formula & method & remark & result \\
\hline
N on O's site in amorphous In-Ga-Zn oxide (In:Ga:Zn = 5:1:6) & r2SCAN meta-GGA & a learned potential made the glass; not checked against measurements, and a related check on crystals missed & σ[ε(+1/-1)], site-to-site 0.28 eV; standard deviation over sites of the (+1/-1) transition level above the valence band maximum 0.28 eV \\
H at an interstitial site in amorphous In-Ga-Zn oxide (In:Ga:Zn = 1:3:2 at. ratio) & HSE06 hybrid DFT & a learned potential made the glass; not checked against measurements; the RPA puts such levels lower in energy; some of its traps are shallow in r2SCAN, and may ionise in a larger cell & σ[ε(+1/-1)], site-to-site 0.17 eV; σ[ε(+1/-1)] over sites, any downhill hops included for each charge state 0.16 eV \\